## K2ThSb2O6 [P-3m1]
r²SCAN+rVV10 shifted to the HSE06 gap results
n(0): 1.82
ε_inf: 3.31
RI at 589 nm: 1.86
long-wavelength birefringence: 0.078
refractive-index anisotropy at 589 nm: 0.094
Abbe number (νd): 25

## Cs5RbZnFeO5 [Cm]
r²SCAN+U shifted to the HSE06 gap results
n(0): 1.84
ε_inf: 3.40
RI at 589 nm: 1.91
long-wavelength birefringence: 0.037
refractive-index anisotropy at 589 nm: 0.051
lowest photon energy with direct absorption coefficient α_dir ≥ 1 μm⁻¹: 2.89 eV

## cubic MnTeS [#216]
r²SCAN shifted to the HSE06 gap results
n(0): 4.62
ε_inf: 21.4
RI at 589 nm: 3.34
lowest photon energy with direct absorption coefficient α_dir ≥ 1 μm⁻¹: 0.77 eV
calculated absorption threshold measured from the band-gap energy: 0.40 eV
lowest photon energy with direct absorption coefficient α_dir ≥ 10 μm⁻¹: 0.93 eV

## monoclinic MnGe₂Br₆ [#12]
r²SCAN+U+rVV10 shifted to the HSE06 gap results
n(0): 2.29
ε_inf: 5.25
RI at 589 nm: 2.42
long-wavelength birefringence: 0.095
refractive-index anisotropy at 589 nm: 0.116
Abbe number (νd): 13

## triclinic UH₁₂C₈O₆ [#2]
r²SCAN+rVV10 shifted to the HSE06 gap results
n(0): 1.70
ε_inf: 2.89
RI at 589 nm: 1.72
long-wavelength birefringence: 0.051
refractive-index anisotropy at 589 nm: 0.056
Abbe number (νd): 45

## orthorhombic RuSbP [#31]
r²SCAN shifted to the HSE06 gap results
n(0): 4.33
ε_inf: 18.7
RI at 589 nm: 4.68
long-wavelength birefringence: 0.375
refractive-index anisotropy at 589 nm: 0.375
lowest photon energy with direct absorption coefficient α_dir ≥ 1 μm⁻¹: 1.31 eV

## tetragonal Cs₅AuI₄ [#87]
r²SCAN+rVV10 shifted to the HSE06 gap results
n(0): 1.78
ε_inf: 3.16
RI at 589 nm: 1.84
long-wavelength birefringence: 0.001
refractive-index anisotropy at 589 nm: 0.004
Abbe number (νd): 17

## Na2Li2TiS4 [I-42m]
r²SCAN shifted to the HSE06 gap results
n(0): 1.94
ε_inf: 3.77
RI at 589 nm: 2.03
long-wavelength birefringence: 0.040
refractive-index anisotropy at 589 nm: 0.049
Abbe number (νd): 14

## orthorhombic chloroaniline (C₆H₆ClN) [#62]
r²SCAN+rVV10 shifted to the HSE06 gap results
n(0): 1.84
ε_inf: 3.39
RI at 589 nm: 1.90
long-wavelength birefringence: 0.089
refractive-index anisotropy at 589 nm: 0.099
Abbe number (νd): 19

## rhombohedral GdIrH₆ [#166]
r²SCAN shifted to the HSE06 gap results
n(0): 2.52
ε_inf: 6.35
RI at 589 nm: 2.65
long-wavelength birefringence: 0.054
refractive-index anisotropy at 589 nm: 0.066
Abbe number (νd): 16

## monoclinic KH₃PO₃F [#14]
r²SCAN shifted to the HSE06 gap results
n(0): 1.47
ε_inf: 2.17
RI at 589 nm: 1.48
long-wavelength birefringence: 0.022
refractive-index anisotropy at 589 nm: 0.023
Abbe number (νd): 80

## cubic Fr₂GdAgCl₆ [#225]
r²SCAN+rVV10 shifted to the HSE06 gap results
n(0): 1.72
ε_inf: 2.96
RI at 589 nm: 1.74
Abbe number (νd): 53
lowest photon energy with direct absorption coefficient α_dir ≥ 1 μm⁻¹: 5.61 eV
calculated absorption threshold measured from the band-gap energy: 0.47 eV